| formula | system | method | remark | anharmonic wavenumber (Morse estimate) [cm-1] |
|---|---|---|---|---|
| β-Si3N4(0001) with 6.0 NH2 and 6.0 NH per nm² | band of the N-H stretch of weakly hydrogen-bonded NH bonded to two Si (one mode per cell) at the reacting site before the step N-H* + SiMe2(NMe2)2 → N-SiMe(NMe2)2* + CH4, 1.5 nm² cell | r²SCAN+rVV10 | such values missed their lab check in r2SCAN+rVV10; rough for a hydrogen-bonded group | 3222 |
| OH-terminated amorphous SiO2 (4.1 OH nm⁻²) | band of the O-H stretch of weakly hydrogen-bonded OH bonded to Si (one mode per cell), simulation cell of 1.5 nm² | r²SCAN+rVV10 | such values missed their lab check in r2SCAN+rVV10; one small patch, and a learned potential made the glass; rough for a hydrogen-bonded group | 3556 |